Simulation summary

formula, symmetry, case, theory, result
Hf2InN5Sc2, "R-3m, rhombohedral", -2% uniaxial deformation along [11-20], DFT (PBE), "energy relative to the unstrained cell 5.481 meV/atom; uniaxial stress, positive in tension -6.657 GPa"
InAlGa2O6, R3, +1% uniaxial strain along [1-100], PET-MAD-S 1.6+D3(BJ) (machine-learned potential), "energy relative to the unstrained cell 0.840 meV/atom; uniaxial stress, positive in tension 2.726 GPa"
ScBN2, Cm, +2% biaxial strain in the (001) plane, CHGNet 0.3.0 (machine-learned potential), "energy relative to the unstrained cell 6.460 meV/atom; mean in-plane stress, positive in tension 4.937 GPa"
C2TaW, "R-3m, rhombohedral", +2.4% uniaxial deformation along [0001], PET-OMat-S (machine-learned potential), "energy relative to the unstrained cell 7.306 meV/atom; uniaxial stress, positive in tension 8.822 GPa"